Calculated properties

Bi2Ba2O2S3 (C2/m, No. 12); r2SCAN (remark: without LO-TO splitting); highest phonon wavenumber at q = 0 (without LO–TO splitting): 568 cm⁻¹